Calculated properties

formula, space group, case, theory, remark, top optical phonon [cm⁻¹]
cubic HgScGe, "F-43m, no. 216", -, PBE, without LO-TO splitting, 180
rhombohedral Au3AgO2, "R-3m, no. 166", (0001) in-plane biaxial strain of +0.75%, PBEsol, without LO-TO splitting, 560